First-principles data

TiN(100) (clean surface), surface Ti atom (bonded to 5 N, and to C of the adsorbate; 0.1 Å above the adsorbate-free surface's top heavy atom) beside intact adsorbed butanal, coverage 0.86 per nm² by PBEsol ΔSCF on r2SCAN+rVV10 geometries (remark: its lab check passed, but had no case like this; its calibration, in a metal, may not carry over) -> binding energy of the Ti 2p3/2 photoemission line (zero at the Fermi level, calibrated using one measured line) 454.90 eV